Simulation summary

formula, system, functional, remark, result
H interstitial near the amorphous SiO2/monolayer MoS2 interface, "0.4 Å on the monolayer MoS2 side of interface 1, bonded to 1 oxygen at charge +1 but to 1 sulfur at charge -1", HSE06+D3(BJ), one site in one model; includes a wider rearrangement of the stack; its depth differs with its charge; this method missed its lab check, "(+1/-1) charge transition level above the VBM of monolayer MoS2 1.81 eV; ε(+1/-1) below the CBM of monolayer MoS2 0.31 eV; ε(+1/-1) − E_VBM, a-SiO2 4.51 eV; separation between the amorphous SiO2 conduction-band edge and the +1/-1 trap level, E_C − E_t 2.97 eV"
O interstitial near the amorphous HfO2/monolayer MoS2 interface, "0.4 Å into the monolayer MoS2 from interface 1, bonded to 3 Hf at charge +1, bonded to 3 Hf at charge -2", HSE06+D3(BJ), one site in one model; one charge is only metastable; the glass itself may hold the carrier; includes a wider rearrangement of the stack; the defect moves or rebonds away from this site; not converged with the cell's size; its depth differs with its charge; this method missed its lab check, "(+1/0) charge transition level above the VBM of monolayer MoS2 -0.60 eV; ε(+1/0) below the CBM of monolayer MoS2 2.72 eV; ε(+1/0) − E_VBM, a-HfO2 0.23 eV; separation between the amorphous HfO2 conduction-band edge and the +1/0 trap level, E_C − E_t 5.32 eV"
H interstitial near the amorphous Al2O3/monolayer MoS2 interface, "site in a-Al2O3 at 6.5 Å from interface no. 1, bound to 1 O in the +1 state and to 2 Al in the -1 state", TASK, one site in one model; one charge is only metastable; its depth differs with its charge; the same calculation in HSE06 missed its lab check, (+1/-1) charge transition level above the VBM of monolayer MoS2 1.96 eV